DFT results

Task: estimate the DFT-PBE result for Sr2ScS3F (I4mm) (at 1.5 GPa).
Answer: volume 24 Å³/atom